DFT results

* CaGaGeH (P3m1, no. 156), (11-20)-oriented surface, 10.4 Å slab: LAK valence band maximum below the vacuum level 4.31 eV
* theta-CuGa2, (001)-oriented surface, 11.5 Å slab: DFT-PBE (remark: doubtful: it includes the strain energy of another functional's geometry) surface energy γ 0.79 J m-2
* WTi7N8 (P-3m1, no. 164), O_i (q = 0) center, 32-atom simulation cell: SCAN N(E) within ~0.4 eV of EF 0.419 states/eV per atom
* InAlN2 (P3m1, no. 156): DFT-PBEsol C44 62.07 GPa
* 1T-TaS2 (P-3m1, no. 164): DFT-PBE N(E) within ~0.2 eV of EF 0.466 states/eV per atom, mean Fermi velocity ⟨vF⟩ 5.592 10⁵ m/s
* CSi11 (C2): GFN1-xTB (tight binding) (remark: doubtful) electron effective mass 0.52 m_e
* K2TaNbO6 (Fm-3m): DFT-PBEsol cell length a 7.976 Å, crystal density 5.864 g cm⁻³, average nearest-neighbor distance ⟨dNN⟩ 2.158 Å, K–neighbour distance averaged over the 12 closest atoms 2.820 Å
* NaZnF3 (Pnma, no. 62), (001)-oriented surface, 8.1 Å slab: GLLB-SC theoretical band gap 7.38 eV
* HfZrN2 (I4_1/amd, no. 141), (001)-oriented surface, 9.1 Å slab: rev-vdW-DF2 surface energy γ 1.92 J m-2
* In2PSb (P3m1), (11-20) surface, 4.4 Å film: DFT-PBEsol average nearest-neighbor distance ⟨dNN⟩ 2.560 Å, separation of the film's two opposite outermost atomic planes 3.173 Å, separation of the closest pair of atoms 2.486 Å
* Cs2S3 (Cc, no. 9), Se_S center (4-fold site), sublattice concentration 1/18: DFT-PBEsol substitutional energy 0.07 eV
* TiSn3S4TeSe3 (R3m, no. 160): DFT-PBEsol average volume per atom 24.5 Å3/atom